Within r2SCAN+rVV10, the reaction Mg-O + HF → Mg-F + H-O of one molecule with one Mg-O bond in amorphous MgSiO3 (at one 2.02 Å bond picked for a low product, with the attacked Mg bonded to 5 O, and the leaving O to 1 Si and 2 Mg at angles of 91° and 137° to the bond) (remark: this method missed its lab check on reaction energies; a learned potential made the glass; other bonds change too; the search is unsure in glasses with a metal; counted from a lower form of the glass) is found to have a free energy of reaction (each gas at 1 bar, 25 °C) of -1.26 eV, a free energy of reaction (each gas at 1 bar, 400 °C) of -0.69 eV and a free energy of reaction (each gas at 1 bar, 900 °C) of 0.05 eV.
The reaction Al-O + H2S → Al-SH + H-O of one molecule with one Al-O bond in non-crystalline Al₂O₃ (attack on Al bonded to 4 O, cleaving one typical 1.75 Å bond to O that links 3 Al, at 123° and 132° to that bond) was studied in r2SCAN+rVV10 (remark: this method missed its lab check on reaction energies; a learned potential made the glass; other bonds change too; the search is unsure in glasses with a metal; the attacked bond doesn't fully break), where its free energy of reaction (each gas at 1 bar, 25 °C) equals 3.77 eV, its free energy of reaction (each gas at 1 bar, 400 °C) equals 4.43 eV and its free energy of reaction (each gas at 1 bar, 900 °C) equals 5.26 eV.
Within r2SCAN+rVV10, the reaction Si-N + NH3 → Si-NH2 + H-N of one molecule with one Si-N bond in hydrogenated amorphous silicon carbonitride (SiCN:H) with 21% H (modelled as Si46N32C26H28) (at one 1.79 Å bond picked for a low transition state and for a low product, with the attacked Si bonded to 1 H and 3 N, and the leaving N to 3 Si at angles of 89° and 120° to the bond) (remark: this method missed its lab check on reaction energies; the glass is a bond-switching model; this glass's gap and easiest reactions may be those of defects; the molecule falls apart with next to no barrier) is found to have a free energy of reaction (each gas at 1 bar, 25 °C) of -0.63 eV, a free energy of reaction (each gas at 1 bar, 400 °C) of -0.02 eV and a free energy of reaction (each gas at 1 bar, 900 °C) of 0.74 eV.
The reaction Si-C + NH3 → Si-NH2 + H-C of one molecule with one Si-C bond in OSG network (SiCOH) of composition Si₃₂C₁₆O₄₈H₃₂ whose bridging units are 25% CH₂ (at a typical Si–C linkage of 1.87 Å, target Si bonded to 2 O and 2 C, leaving C to 2 H and 2 Si, with Si–C–X angles of 108°, 108° and 120°) was studied in r2SCAN+rVV10 (remark: this method missed its lab check on reaction energies; the glass is a bond-switching model), where its free energy of reaction (each gas at 1 bar, 25 °C) equals 0.88 eV, its free energy of reaction (each gas at 1 bar, 400 °C) equals 1.45 eV and its free energy of reaction (each gas at 1 bar, 900 °C) equals 2.16 eV.
The reaction Si-Si + H2O → Si-OH + H-Si of one molecule with one Si-Si bond in H₁₂Si₁₀₈ model of a-Si:H with 10% H (representative site, bond length 2.37 Å, first shell of attacked Si: 4 Si, first shell of leaving Si: 4 Si at 90°, 96°, 116° to the bond) was studied in r2SCAN+rVV10 (remark: this method missed its lab check on reaction energies; a learned potential made the glass; some cells of the glass have a lower form), where its free energy of reaction (each gas at 1 bar, 25 °C) equals 0.56 eV, its free energy of reaction (each gas at 1 bar, 400 °C) equals 1.18 eV and its free energy of reaction (each gas at 1 bar, 900 °C) equals 1.94 eV.
The reaction Si-N + NH3 → Si-NH2 + H-N of one molecule with one Si-N bond in amorphous SiBCN with 8 at.% H (Si₂₈B₂₄N₅₄C₈H₁₀ model) (reaction at one typical 1.74 Å bond, where the attacked Si has 4 N ligands and the departing N binds 1 B and 2 Si at 116° and 121° to that bond) was studied in r2SCAN+rVV10 (remark: this method missed its lab check on reaction energies; the glass is a bond-switching model; other bonds change too; this glass's gap and easiest reactions may be those of defects; the attacked bond doesn't fully break), where its free energy of reaction (each gas at 1 bar, 25 °C) equals 2.24 eV, its free energy of reaction (each gas at 1 bar, 400 °C) equals 2.90 eV and its free energy of reaction (each gas at 1 bar, 900 °C) equals 3.75 eV.
Within r2SCAN+rVV10, the reaction Si-N + NH3 → Si-NH2 + H-N of one molecule with one Si-N bond in Si₄₄N₆₂H₂₆ supercell representing amorphous SiN:H with 20 at% H (one bond picked for low TS energy, r = 1.78 Å, attacked Si coordination: 1 H + 3 N, leaving N coordination: 3 Si (107°, 120° to the bond)) (remark: this method missed its lab check on reaction energies; the glass is a bond-switching model) is found to have a free energy of reaction (each gas at 1 bar, 25 °C) of -0.22 eV, a free energy of reaction (each gas at 1 bar, 400 °C) of 0.39 eV and a free energy of reaction (each gas at 1 bar, 900 °C) of 1.16 eV.
The reaction Si-C + H2O → Si-OH + H-C of one molecule with one Si-C bond in amorphous SiC:H dielectric whose H atomic fraction is 42% (represented by Si₄₀C₄₄H₆₀) (one representative site: d(Si–C) = 1.86 Å, attacked Si neighbors 1 H + 3 C, leaving C neighbors 4 Si, ∠Si–C–Si = 95°, 104°, 109° from this bond) was studied in r2SCAN+rVV10 (remark: this method missed its lab check on reaction energies; the glass is a bond-switching model), where its free energy of reaction (each gas at 1 bar, 25 °C) equals 1.07 eV, its free energy of reaction (each gas at 1 bar, 400 °C) equals 1.67 eV and its free energy of reaction (each gas at 1 bar, 900 °C) equals 2.44 eV.
The reaction Si-O + NH3 → Si-NH2 + H-O of one molecule with one Si-O bond in non-crystalline Si₄O₅N₂ (single typical site: bond length 1.61 Å, Si under attack with 3 O and 1 N neighbors, departing O with 2 Si neighbors and a bond angle of 149°) was studied in r2SCAN+rVV10 (remark: this method missed its lab check on reaction energies; a learned potential made the glass; other bonds change too), where its free energy of reaction (each gas at 1 bar, 25 °C) equals 2.25 eV, its free energy of reaction (each gas at 1 bar, 400 °C) equals 2.90 eV and its free energy of reaction (each gas at 1 bar, 900 °C) equals 3.72 eV.
The reaction Si-F + HBr → Si-Br + HF of one molecule with one Si-F bond in FSG (SiOF) with 7 at.% F (modeled as Si₃₆F₈O₆₈) (for one representative 1.58 Å bond, attacked Si with Si–F 1.58 Å and Si–O 1.60, 1.60 and 1.63 Å, leaving F bonded to 1 Si) was studied in r2SCAN+rVV10 (remark: this method missed its lab check on reaction energies; the glass is a bond-switching model), where its free energy of reaction (each gas at 1 bar, with the by-product removed to the gas, 25 °C) equals 0.83 eV, its free energy of reaction (each gas at 1 bar, with the by-product removed to the gas, 400 °C) equals 0.84 eV and its free energy of reaction (each gas at 1 bar, with the by-product removed to the gas, 900 °C) equals 0.85 eV.
The reaction B-O + HF → B-F + H-O of one molecule with one B-O bond in borosilicate glass (Si₃₀B₈O₇₂ model, Si:B = 15:4) (local environment of one typical 1.36 Å bond: 3 O around the attacked B, 1 B and 1 Si around the departing O, with a 143° bond angle at the latter) was studied in r2SCAN+rVV10 (remark: this method missed its lab check on reaction energies; the glass is a bond-switching model), where its free energy of reaction (each gas at 1 bar, 25 °C) equals 0.13 eV, its free energy of reaction (each gas at 1 bar, 400 °C) equals 0.66 eV and its free energy of reaction (each gas at 1 bar, 900 °C) equals 1.33 eV.
The reaction Si-O + HBr → Si-Br + H-O of one molecule with one Si-O bond in non-crystalline Si₂N₂O (single typical site: bond length 1.6 Å, Si under attack with 3 O and 1 N neighbors, departing O with 2 Si neighbors and a bond angle of 145°) was studied in r2SCAN+rVV10 (remark: this method missed its lab check on reaction energies; a learned potential made the glass; other bonds change too; the attacked bond doesn't fully break), where its free energy of reaction (each gas at 1 bar, 25 °C) equals 2.98 eV, its free energy of reaction (each gas at 1 bar, 400 °C) equals 3.61 eV and its free energy of reaction (each gas at 1 bar, 900 °C) equals 4.43 eV.
The reaction Si-CH3 + NH3 → Si-NH2 + CH4 of one molecule with one Si-CH3 bond in organosilicate glass (SiCOH) with CH3/Si = 2/3 (Si₂₇C₁₈O₄₅H₅₄ model) (single site chosen for a low-energy transition state: bond length 1.83 Å, Si under attack with 3 O and 1 C neighbors, departing C with 3 H and 1 Si neighbors and angles to the bond of 110°, 110° and 112°) was studied in r2SCAN+rVV10 (remark: this method missed its lab check on reaction energies; the glass is a bond-switching model), where its free energy of reaction (each gas at 1 bar, with the by-product removed to the gas, 25 °C) equals -0.72 eV, its free energy of reaction (each gas at 1 bar, with the by-product removed to the gas, 400 °C) equals -0.69 eV and its free energy of reaction (each gas at 1 bar, with the by-product removed to the gas, 900 °C) equals -0.65 eV.
The reaction Y-O + H2O → Y-OH + H-O of one molecule with one Y-O bond in non-crystalline Y₂O₃ (at one 2.27 Å bond picked for a low product and as typical, with the attacked Y bonded to 7 O, and the leaving O to 4 Y at angles of 93°, 123° and 133° to the bond) was studied in r2SCAN+rVV10 (remark: this method missed its lab check on reaction energies; a learned potential made the glass; other bonds change too; the search is unsure in glasses with a metal; the attacked bond doesn't fully break), where its free energy of reaction (each gas at 1 bar, 25 °C) equals -1.06 eV, its free energy of reaction (each gas at 1 bar, 400 °C) equals -0.43 eV and its free energy of reaction (each gas at 1 bar, 900 °C) equals 0.37 eV.
Within r2SCAN+rVV10, the reaction B-O + H2O → B-OH + H-O of one molecule with one B-O bond in borophosphosilicate glass with three B and two P to 14 Si (modelled as Si28B6P4O75) (at one 1.35 Å bond picked as typical, with the attacked B bonded to 3 O, and the leaving O to 1 B and 1 Si at an angle of 142° to the bond) (remark: this method missed its lab check on reaction energies; the glass is a bond-switching model) is found to have a free energy of reaction (each gas at 1 bar, 25 °C) of 0.30 eV, a free energy of reaction (each gas at 1 bar, 400 °C) of 0.89 eV and a free energy of reaction (each gas at 1 bar, 900 °C) of 1.63 eV.
Within r2SCAN+rVV10, the reaction In-O + H2O → In-OH + H-O of one molecule with one In-O bond in non-crystalline InGaZnO₄ (at one 2.27 Å bond picked as typical, with the attacked In bonded to 6 O, and the leaving O to 2 Ga, 1 Zn and 1 In at angles of 95°, 96° and 96° to the bond) (remark: this method missed its lab check on reaction energies; a learned potential made the glass; other bonds change too; the search is unsure in glasses with a metal; the attacked bond doesn't fully break) is found to have a free energy of reaction (each gas at 1 bar, 25 °C) of 1.14 eV, a free energy of reaction (each gas at 1 bar, 400 °C) of 1.77 eV and a free energy of reaction (each gas at 1 bar, 900 °C) of 2.57 eV.
The reaction Ti-O + H2O → Ti-OH + H-O of one molecule with one Ti-O bond in amorphous TiO2 (at one 1.92 Å bond picked for a low transition state, with the attacked Ti bonded to 5 O, and the leaving O to 3 Ti at angles of 105° and 114° to the bond) was studied in r2SCAN+rVV10 (remark: this method missed its lab check on reaction energies; a learned potential made the glass; other bonds change too; the search is unsure in glasses with a metal; the attacked bond doesn't fully break), where its free energy of reaction (each gas at 1 bar, 25 °C) equals -0.06 eV, its free energy of reaction (each gas at 1 bar, 400 °C) equals 0.58 eV and its free energy of reaction (each gas at 1 bar, 900 °C) equals 1.38 eV.
Within r2SCAN+rVV10, the reaction Si-O + H2 → Si-H + H-O of one molecule with one Si-O bond in non-crystalline HfSiO₄ (at one 1.62 Å bond of the attacked SiO4 unit, selected for low transition-state energy, the leaving O bound to 1 Si and 2 Hf at 98° and 155° from the bond) (remark: this method missed its lab check on reaction energies; a learned potential made the glass; other bonds change too; the search is unsure in glasses with a metal; the attacked bond doesn't fully break) is found to have a free energy of reaction (each gas at 1 bar, 25 °C) of 1.33 eV, a free energy of reaction (each gas at 1 bar, 400 °C) of 1.82 eV and a free energy of reaction (each gas at 1 bar, 900 °C) of 2.50 eV.
The reaction Se-Se + HF → Se-F + H-Se of one molecule with one Se-Se bond in amorphous GeSe2 (at one 2.31 Å bond picked as typical, with the attacked Se bonded to 1 Se and 1 Ge, and the leaving Se to 1 Se and 1 Ge at an angle of 100° to the bond) was studied in r2SCAN+rVV10 (remark: this method missed its lab check on reaction energies; a learned potential made the glass; the attacked bond doesn't fully break), where its free energy of reaction (each gas at 1 bar, 25 °C) equals 2.06 eV, its free energy of reaction (each gas at 1 bar, 400 °C) equals 2.57 eV and its free energy of reaction (each gas at 1 bar, 900 °C) equals 3.20 eV.
Within r2SCAN+rVV10, the reaction Si-CH3 + HCl → Si-Cl + CH4 of one molecule with one Si-CH3 bond in amorphous organosilicate dielectric (SiCOH) averaging 0.33 methyl groups per silicon atom (simulated as Si₃₀C₁₀O₅₅H₃₀) (for one 1.84 Å Si–C bond selected for low product energy, attacked Si coordinated by 3 O and 1 C, leaving C by 3 H and 1 Si, at 111°, 111° and 111° to the breaking bond) (remark: this method missed its lab check on reaction energies; the glass is a bond-switching model) is found to have a free energy of reaction (each gas at 1 bar, with the by-product removed to the gas, 25 °C) of -0.93 eV, a free energy of reaction (each gas at 1 bar, with the by-product removed to the gas, 400 °C) of -0.88 eV and a free energy of reaction (each gas at 1 bar, with the by-product removed to the gas, 900 °C) of -0.79 eV.
Within r2SCAN+rVV10, the reaction Si-O + H2 → Si-H + H-O of one molecule with one Si-O bond in P2O5-SiO2 glass with an atomic ratio Si:P of 8:1 (model composition Si₃₂P₄O₇₄) (single typical site: bond length 1.62 Å, Si under attack with 4 O neighbors, departing O with 2 Si neighbors and a bond angle of 148°) (remark: this method missed its lab check on reaction energies; the glass is a bond-switching model) is found to have a free energy of reaction (each gas at 1 bar, 25 °C) of 2.01 eV, a free energy of reaction (each gas at 1 bar, 400 °C) of 2.48 eV and a free energy of reaction (each gas at 1 bar, 900 °C) of 3.11 eV.
Within r2SCAN+rVV10, the reaction Si-Si + NH3 → Si-NH2 + H-Si of one molecule with one Si-Si bond in a-SiOₓ (x = 1.5, Si₄₄O₆₆ model) (for one 2.29 Å bond taken as typical, between an attacked Si with 2 O and 2 Si nearest neighbours and a leaving Si with 1 O and 3 Si at 101°, 104° and 110° to the bond) (remark: this method missed its lab check on reaction energies; the glass is a bond-switching model) is found to have a free energy of reaction (each gas at 1 bar, 25 °C) of 1.10 eV, a free energy of reaction (each gas at 1 bar, 400 °C) of 1.74 eV and a free energy of reaction (each gas at 1 bar, 900 °C) of 2.55 eV.
The reaction Si-H + HF → Si-F + H2 of one molecule with one Si-H bond in amorphous hydrogenated silicon-rich nitride (SiN:H) with 13 atomic percent hydrogen (simulation cell Si₅₂N₅₆H₁₆) (H bound to 1 Si is displaced from Si with 1 H and 3 N ligands, at a single representative 1.48 Å bond) was studied in r2SCAN+rVV10 (remark: this method missed its lab check on reaction energies; the glass is a bond-switching model), where its free energy of reaction (each gas at 1 bar, with the by-product removed to the gas, 25 °C) equals -1.55 eV, its free energy of reaction (each gas at 1 bar, with the by-product removed to the gas, 400 °C) equals -1.47 eV and its free energy of reaction (each gas at 1 bar, with the by-product removed to the gas, 900 °C) equals -1.39 eV.
The reaction Si-O + NH3 → Si-NH2 + H-O of one molecule with one Si-O bond in H-free amorphous silicon oxycarbide with 9 at.% C (Si₄₂C₁₀O₆₄ model) (one site chosen for a low-lying TS, d(Si–O) = 1.67 Å, ∠Si–O–Si = 158°, 4 O on the attacked Si, 2 Si on the leaving O) was studied in r2SCAN+rVV10 (remark: this method missed its lab check on reaction energies; the glass is a bond-switching model), where its free energy of reaction (each gas at 1 bar, 25 °C) equals -0.21 eV, its free energy of reaction (each gas at 1 bar, 400 °C) equals 0.39 eV and its free energy of reaction (each gas at 1 bar, 900 °C) equals 1.16 eV.
The reaction Si-O + H2O → Si-OH + H-O of one molecule with one Si-O bond in amorphous Na2Si2O5 (at one 1.57 Å bond picked for a low transition state, with the attacked Si bonded to 4 O, and the leaving O to 1 Si and 3 Na at angles of 92°, 100° and 147° to the bond) was studied in r2SCAN+rVV10 (remark: this method missed its lab check on reaction energies; a learned potential made the glass; other bonds change too; the search is unsure in glasses with a metal; the attacked bond doesn't fully break), where its free energy of reaction (each gas at 1 bar, 25 °C) equals -0.26 eV, its free energy of reaction (each gas at 1 bar, 400 °C) equals 0.39 eV and its free energy of reaction (each gas at 1 bar, 900 °C) equals 1.21 eV.
Within r2SCAN+rVV10, the reaction B-N + HF → B-F + H-N of one molecule with one B-N bond in non-crystalline sp² BN (breaking one 1.48 Å bond, chosen for its low saddle-point energy, between an attacked B with 3 N ligands and a leaving N linking 3 B at 102° and 143° to the bond) (remark: this method missed its lab check on reaction energies; the glass is a bond-switching model; other bonds change too) is found to have a free energy of reaction (each gas at 1 bar, 25 °C) of -2.26 eV, a free energy of reaction (each gas at 1 bar, 400 °C) of -1.71 eV and a free energy of reaction (each gas at 1 bar, 900 °C) of -0.98 eV.
Within r2SCAN+rVV10, the reaction Al-O + H2O → Al-OH + H-O of one molecule with one Al-O bond in amorphous Al2SiO5 (at one 1.81 Å bond picked as typical, with the attacked Al bonded to 4 O, and the leaving O to 3 Al at angles of 110° and 115° to the bond) (remark: this method missed its lab check on reaction energies; a learned potential made the glass; other bonds change too; the search is unsure in glasses with a metal; the attacked bond doesn't fully break) is found to have a free energy of reaction (each gas at 1 bar, 25 °C) of 0.53 eV, a free energy of reaction (each gas at 1 bar, 400 °C) of 1.16 eV and a free energy of reaction (each gas at 1 bar, 900 °C) of 1.97 eV.
The reaction Al-N + NH3 → Al-NH2 + H-N of one molecule with one Al-N bond in non-crystalline AlN (one Al–N bond (1.86 Å, chosen for a low saddle-point energy), Al under attack 4-fold coordinated by N, leaving N 4-fold by Al at 86°, 107° and 162° to the bond) was studied in r2SCAN+rVV10 (remark: this method missed its lab check on reaction energies; a learned potential made the glass; other bonds change too; the search is unsure in glasses with a metal; the attacked bond doesn't fully break), where its free energy of reaction (each gas at 1 bar, 25 °C) equals 0.27 eV, its free energy of reaction (each gas at 1 bar, 400 °C) equals 0.93 eV and its free energy of reaction (each gas at 1 bar, 900 °C) equals 1.76 eV.
The reaction Zr-O + H2O → Zr-OH + H-O of one molecule with one Zr-O bond in non-crystalline ZrSiO₄ (attack on Zr bonded to 7 O, cleaving one typical 2.12 Å bond to O that links 3 Zr, at 109° and 132° to that bond) was studied in r2SCAN+rVV10 (remark: this method missed its lab check on reaction energies; a learned potential made the glass; other bonds change too; the search is unsure in glasses with a metal; the attacked bond doesn't fully break; includes a lasting rearrangement of the glass), where its free energy of reaction (each gas at 1 bar, 25 °C) equals 0.65 eV, its free energy of reaction (each gas at 1 bar, 400 °C) equals 1.28 eV and its free energy of reaction (each gas at 1 bar, 900 °C) equals 2.07 eV.
The reaction Si-H + H2 → Si-H + H2 of one molecule with one Si-H bond in amorphous SiCN:H with a hydrogen content of 39 at.% (simulation cell Si₃₆N₂₂C₂₈H₅₄) (one typical bond, r(Si–H) = 1.48 Å, CN(attacked Si) = 1 H + 1 N + 2 C, CN(leaving H) = 1 Si) was studied in r2SCAN+rVV10 (remark: this method missed its lab check on reaction energies; the glass is a bond-switching model; an exchange, so it measures only a rearrangement of the glass), where its free energy of reaction (each gas at 1 bar, with the by-product removed to the gas, 25 °C) equals 0.00 eV, its free energy of reaction (each gas at 1 bar, with the by-product removed to the gas, 400 °C) equals 0.00 eV and its free energy of reaction (each gas at 1 bar, with the by-product removed to the gas, 900 °C) equals 0.00 eV.
Within r2SCAN+rVV10, the reaction Si-O + H2O → Si-OH + H-O of one molecule with one Si-O bond in amorphous CaMgSi2O6 (at one 1.61 Å bond picked for a low transition state, with the attacked Si bonded to 4 O, and the leaving O to 1 Si and 3 Ca at angles of 94°, 105° and 136° to the bond) (remark: this method missed its lab check on reaction energies; a learned potential made the glass; other bonds change too; the search is unsure in glasses with a metal; the attacked bond doesn't fully break) is found to have a free energy of reaction (each gas at 1 bar, 25 °C) of 0.45 eV, a free energy of reaction (each gas at 1 bar, 400 °C) of 1.11 eV and a free energy of reaction (each gas at 1 bar, 900 °C) of 1.96 eV.
The reaction Ta-N + H2O → Ta-OH + H-N of one molecule with one Ta-N bond in non-crystalline Ta₃N₅ (one typical site: 2.09 Å bond, attacked Ta with 5 N neighbors, leaving N with 4 Ta neighbors, angles to the bond 97°, 99° and 148°) was studied in r2SCAN+rVV10 (remark: this method missed its lab check on reaction energies; a learned potential made the glass; other bonds change too; the search is unsure in glasses with a metal; the attacked bond doesn't fully break), where its free energy of reaction (each gas at 1 bar, 25 °C) equals 0.57 eV, its free energy of reaction (each gas at 1 bar, 400 °C) equals 1.21 eV and its free energy of reaction (each gas at 1 bar, 900 °C) equals 2.02 eV.